## m-HfO2, Sr substituting for Hf adjacent to Li in an interstitial position, charge 0, spin 1/2, about C1 symmetry, nucleus: O with 1 Li at 2.01 Å, 2 Hf at 2.02 to 2.10 Å, 1 O at 2.11 Å and 1 Sr at 2.46 Å, 2.11 Å from the atom with the most spin
r2SCAN on HSE06 geometries results
remark: this charge is never the stable one
quadrupole coupling eQVzz/h of ¹⁷O: -6.07 MHz
net spin on the atom (in its Voronoi cell): 0.418 electrons